DFT results

With r²SCAN+rVV10, we obtain for the reaction P-O + HF → P-F + H-O of one molecule with one P-O bond in phosphosilicate glass with one P to eight Si (modelled as Si32P4O74) (at one 1.56 Å bond picked as typical, with the attacked P bonded to 4 O, and the leaving O to 1 P and 1 Si at an angle of 143° to the bond, with the molecule beside it, before it reacts) (remark: the glass is a bond-switching model) a distance from the attacked P to the leaving O of 1.55 Å, a distance from the attacked P to the molecule's F of 3.22 Å, a distance from the molecule's F to the transferred H of 0.96 Å and a distance from the leaving O to the transferred H of 3.91 Å.